r2SCAN+rVV10 run on tetragonal (P42/nmc) ZrO2 with Y on 6.25% of the cation sites and compensating vacancies on 1.56% of the O sites, clamped to the polar phase's (111) plane at +1% biaxial strain, in its own lowest orientation, one quasi-random Zr30Y2O63 cell finished: average effective coordination number of Y = 7.6, mean bond length at Y sites = 2.321 angstrom, average effective coordination number of Zr = 6.5, mean bond length at Zr sites = 2.154 angstrom, average effective coordination number of O = 3.3, mean bond length at O sites = 2.162 angstrom
r2SCAN+rVV10 run on polar orthorhombic (Pca21) ZrO2 with Y on 3.12% of the cation sites and Ta on 3.12% of the cation sites, stress-free, one quasi-random Zr30YTaO64 cell finished: average effective coordination number of Y = 6.8, mean bond length at Y sites = 2.262 angstrom, average effective coordination number of Zr = 6.7, mean bond length at Zr sites = 2.146 angstrom, average effective coordination number of Ta = 6.5, mean bond length at Ta sites = 2.046 angstrom
r2SCAN+rVV10 run on antipolar orthorhombic (Pbca) Hf0.5Zr0.5O2 with Y on 6.25% of the cation sites, Sc on 6.25% of the cation sites and compensating vacancies on 3.12% of the O sites, stress-free, one quasi-random Hf14Zr14Y2Sc2O62 cell finished: average effective coordination number of Y = 6.7, mean bond length at Y sites = 2.281 angstrom, average effective coordination number of Hf = 6.6, mean bond length at Hf sites = 2.126 angstrom, average effective coordination number of Zr = 6.7, mean bond length at Zr sites = 2.142 angstrom
r2SCAN+rVV10 run on non-polar orthorhombic (Pbcn) HfO2 with Y on 3.12% of the cation sites, Sc on 3.12% of the cation sites and compensating vacancies on 1.56% of the O sites, stress-free, one quasi-random Hf30YScO63 cell finished: average effective coordination number of Y = 5.9, mean bond length at Y sites = 2.244 angstrom, average effective coordination number of Hf = 5.8, mean bond length at Hf sites = 2.079 angstrom, average effective coordination number of Sc = 4.9, mean bond length at Sc sites = 2.048 angstrom